Task: estimate the DFT (r2SCAN) result for ordered In₀.₁₂₅Al₀.₈₇₅As [F4̄3m, cubic].
Answer: magnetic moment per atom 0.00 μB/atom

Task: estimate the DFT (r2SCAN) result for pekovite (SrSi₂B₂O₈).
Answer: crystal density 3.37 g/cm³, decomposition energy (negative if stable) -14 meV/atom and cohesion energy 6.56 eV/atom